formula & space group & theory & ρ [g/cm3] & energy relative to competing phases [meV atom⁻¹] & energy of cohesion [eV/atom] \\
\hline
rhombohedral Be$_3$TeO$_6$ & R$\bar{3}$, rhombohedral & r2SCAN & 3.77 & 258 & 5.03 \\